First-principles data

r²SCAN+rVV10 gives SrCu2Al3 (Cmcm) a magnetization M of 0.00 Bohr magnetons per atom.